Calculated properties

rhombohedral Mg3IrO6 (#148) was studied in r²SCAN, where its calculated density equals 5.54 g/cm^3, its signed distance to the hull of all other phases (positive above) equals 27 meV per atom and its atomisation energy per atom equals 5.00 eV per atom.
orthorhombic MgAl3SiAs5 (#20) was studied in r²SCAN, where its calculated density equals 3.66 g/cm^3, its signed distance to the hull of all other phases (positive above) equals 15 meV per atom and its atomisation energy per atom equals 3.68 eV per atom.
Within r²SCAN, monoclinic Zn2Sn3O8 (#12) is found to have a calculated density of 6.36 g/cm^3, a signed distance to the hull of all other phases (positive above) of 84 meV per atom and an atomisation energy per atom of 4.44 eV per atom.
Within r²SCAN, tetragonal Fe3Cu3Zn2 (#123) is found to have a calculated density of 8.37 g/cm^3, a signed distance to the hull of all other phases (positive above) of 61 meV per atom, an atomisation energy per atom of 3.58 eV per atom and a total density of states (TDOS) at EF of 0.43 per eV per atom.
trigonal MgHf4Al4C7 (#164) was studied in r²SCAN, where its calculated density equals 8.12 g/cm^3, its atomisation energy per atom equals 6.51 eV per atom and its total density of states (TDOS) at EF equals 0.17 per eV per atom.
Within r²SCAN, tetragonal TlIn2S4 (#82) is found to have a calculated density of 4.66 g/cm^3, a signed distance to the hull of all other phases (positive above) of 129 meV per atom, an atomisation energy per atom of 3.22 eV per atom and a total density of states (TDOS) at EF of 0.49 per eV per atom.
Within r²SCAN, orthorhombic LaPb3O (#63) is found to have a calculated density of 9.19 g/cm^3, an atomisation energy per atom of 4.41 eV per atom and a total density of states (TDOS) at EF of 0.304 per eV per atom.
Within r²SCAN, tetragonal NbMo3N (#129) is found to have a calculated density of 9.57 g/cm^3, a signed distance to the hull of all other phases (positive above) of 5 meV per atom, an atomisation energy per atom of 6.16 eV per atom and a total density of states (TDOS) at EF of 0.26 per eV per atom.
Within r2SCAN+rVV10, monoclinic LiGa2AlTe3 (#13) is found to have a calculated density of 4.59 g/cm^3, a signed distance to the hull of all other phases (positive above) of 33 meV per atom and an atomisation energy per atom of 3.26 eV per atom.
orthorhombic LiSiB6 (#64) was studied in r2SCAN+rVV10, where its calculated density equals 2.36 g/cm^3, its signed distance to the hull of all other phases (positive above) equals -67 meV per atom and its atomisation energy per atom equals 5.75 eV per atom.
tetragonal Th3Sn2S3 (#139) was studied in r2SCAN+rVV10, where its calculated density equals 8.84 g/cm^3, its signed distance to the hull of all other phases (positive above) equals 85 meV per atom, its atomisation energy per atom equals 5.99 eV per atom and its total density of states (TDOS) at EF equals 0.58 per eV per atom.
In experiments on InS (Pnnm), the density is 5.18 g/cm³. Within r²SCAN, rhombohedral InS (indium monosulfide) (#160) is found to have a calculated density of 4.44 g/cm^3, a signed distance to the hull of all other phases (positive above) of -41 meV per atom and an atomisation energy per atom of 3.38 eV per atom.